DFT results

- LaMgZn<sub>2</sub> (Fm-3m, cubic): DFT (PBE) net moment 0.00 μB/atom